Computed values

Calculations on monoclinic BaAg$_2$SiTe$_2$S$_2$ (space group C2) with r²SCAN+rVV10 yield a distance to the next valence band of 1.57 eV.
With r²SCAN+rVV10, we obtain for tetragonal ordered Cs$_{1.5}$Rb$_{0.5}$Po (space group P$\bar{4}$m2) an electron density of states mass of 0.30 m_e, an effective density of conduction states at 300 K of 4.1e+18 per cm³, a distance to the next conduction band of 0.81 eV, a hole mass of 3.1 m_e, a hole density of states mass of 3.5 m_e and an effective density of valence states at 300 K of 1.6e+20 per cm³.
Calculations on monoclinic CaLaCu$_2$ (space group P2$_1$/m) with r²SCAN yield an electrons per atom (filled shells, La 5d) of 2.7, a band centre from the Fermi level (filled shells, La 5d) of -1.73 eV, an electrons per atom (filled shells, La 4f) of 0.1, a band centre from the Fermi level (filled shells, La 4f) of -1.76 eV, an electrons per atom (filled shells, Cu 3d) of 9.7 and a band centre from the Fermi level (filled shells, Cu 3d) of -3.17 eV.
Calculations on triclinic NaZn$_2$(SO$_3$)$_2$(OH)·H$_2$O (space group P$\bar{1}$) with HSE06 yield a calculated least direct gap of 6.24 eV and a calculated band gap with spin-orbit coupling of 6.22 eV.
Calculations on hexagonal LaY$_2$Mg$_6$ (space group P6/mmm) with r²SCAN yield an energy of formation of -0.09 eV/atom.
Calculations on orthorhombic MgSn$_2$O$_3$ (space group Pnma) with r²SCAN yield an electron mass (along c) of 0.25 m_e, an electron mass (along b) of 0.49 m_e and an electron mass (along a) of 0.65 m_e.
Calculations on monoclinic TiNb$_3$Mo (space group Cm) with r²SCAN yield a quadrupole coupling size (Mo) of 1.32 MHz and a highest NQR line (Mo) of 0.369 MHz.
With r²SCAN, we obtain for rhombohedral Sr$_3$GdRhO$_6$ (space group R$\bar{3}$c) a gap slope with pressure of 10.8 meV/GPa, a calculated gap slope with log volume of -1.25 eV, a calculated least direct gap slope with log volume of -0.98 eV, a log moment slope with log volume of 0.02 and a hydrostatic bulk modulus of 116 GPa.